Calculated properties

We ran PBEsol+DMFT on a (100)-oriented BiMnO₃ surface [#62] (8.4 Å film) and found that its maximum dynamically screened moment of a d shell in the paramagnetic state is 3.916 μB and its maximum short-time (τ = 0) d-shell moment is 3.995 μB. When Al at the Pt position (Al_Pt) in MgHfPtZn [#216] (12.5% Al) is calculated with vdW-DF-C09, the density of states N(E) averaged over approximately EF ± 0.4 eV is 0.364 states/eV per atom. When NbSe₂Br₂ [#12] is calculated with MS1 (remark: doubtful: it includes the strain energy of another functional's geometry), the formation enthalpy is -0.81 eV atom⁻¹. We ran HSE12 on a (11-20)-oriented Cd₄ZnSe₂Te₃ surface [#160] (8.8 Å film) and found that its CBM depth below vacuum is 3.67 eV. When a neutral Ni-on-Pt antisite (Ni_Pt) (4-fold site) in La₂Pt₃NiGa₄ [#115] (30-atom cell) is calculated with r²SCAN, the mean radial displacement of the defect's first coordination shell (positive outward) is -0.128 Å and the greatest distance moved by any host atom is 0.147 Å. When the (101) surface of rutile SnO2 [P42/mnm] (8.0 Å film) is calculated with GGA-PBEsol, the calculated smallest direct gap is 0.799 eV. As measured, SnO2 (P42/mnm) has a band gap of 3.5 eV (n-type electrode). We ran GGA-PBEsol on Ge at the C position (Ge_C) (next to 3 Si and 1 Ta) in TaTi₂SiC₄ [#156] (1 in 16) and found that its density of states N(E) averaged over approximately EF ± 0.4 eV is 0.252 states/eV per atom. When Rb₂KAg₃Sb₂ [#166] is calculated with r2SCANh, the calculated largest energy gap near the Fermi level is 1.945 eV and the calculated HOMO-LUMO energy gap ΔEHL is 1.945 eV. We ran r²SCAN on Fe at the Cu position (Fe_Cu) (site 1 of 5) in Co₃Ni₂Cu₅ [#156] (5% Fe) and found that its density of states N(E) averaged over approximately EF ± 0.4 eV is 0.697 states/eV per atom, its spin polarisation in the vicinity of the Fermi level is -56.33 %, its total magnetization of the cell is 29.59 μB and its maximum atom-resolved spin moment is 3.058 μB. We ran HSE on ScFe₂GeC [#63] and found that its density of states N(E) averaged over approximately EF ± 0.4 eV is 0.281 states/eV per atom, its spin polarisation in the vicinity of the Fermi level is 5.53 % and its maximum atom-resolved spin moment is 2.697 μB. We ran GGA-PBEsol on S substituting for N (3-fold site) in a sheet of W2N3 (1 in 21) (remark: doubtful) and found that its electron work function is 7.03 eV. We ran PBEsol+DMFT on FeRu₂Co₅Ni₂ [#8] and found that its maximum dynamically screened moment of a d shell in the paramagnetic state is 1.053 μB, its maximum short-time (τ = 0) d-shell moment is 2.090 μB and its m*/m_band is 1.896. When the (010) surface of Rb2CdZn2S4 [C2/m] (3.9 Å film) is calculated with HSE, the mean nearest-neighbor separation is 2.480 Å, the slab thickness d between the centres of the outermost atoms is 3.962 Å and the shortest interatomic distance is 2.237 Å. When Al at the Ge position (Al_Ge) (next to 4 Ni, 4 Pt and 1 Rh) in RhPtNi₂Ge₂ [#99] (25% Al) is calculated with LDA, the density of states N(E) averaged over approximately EF ± 0.4 eV is 0.602 states/eV per atom. When Cl at the Ge position (Cl_Ge) in cubic antiperovskite Ca₃GeO [#221] (1 in 8) is calculated with r²SCAN, the a is 4.720 Å, the average nearest-neighbor distance at the 12-coordinate dopant site is 3.455 Å and the ΔV/V (per-atom volumes) is 0.964 %. We ran optB88-vdW on Hg₆SSe₂Te₃ [#1] and found that its calculated HOMO-LUMO energy gap ΔEHL is 0.000 eV.